DFT results

The F(O)–Si(Ge) center in quartz-type germanium dioxide (charge 0, spin 1/2, about C1 symmetry, nucleus: Ge with 3 O at 1.77 to 1.78 Å, with the most spin) was studied in r2SCAN on HSE06 geometries (remark: this charge is never the stable one), where its nuclear quadrupole coupling constant CQ of ⁷³Ge equals -9.40 MHz and its ∫(ρ↑ − ρ↓) dV over the atom's Voronoi cell equals 0.485 electrons.